{"compound": "hydroxylated monoclinic HfO2(-111), with 2.3 terminal OH and 2.3 bridging OH per nm²", "system": "surface Hf atom (bonded to 6 O, and to N of the adsorbate; 1.8 Å below the adsorbate-free surface's top heavy atom; one of 2 alike) beside the adsorbed product of the step O-H* + Sb(NMe2)3 → O-Sb(NMe2)2* + HNMe2, coverage 0.76 per nm²", "method": "PBEsol ΔSCF on r2SCAN+rVV10 geometries", "remark": "its lab check passed, but had no case like this; its calibration, in a metal, may not carry over; the product may have lower forms; less sure, as electrons probably drifted into a level that the hole pulls down; less sure for a transition metal in a compound", "Hf 4f7/2 core ionization energy (relative to the vacuum level of the surface with no adsorbate, calibrated using one experimental peak) [eV]": 21.00}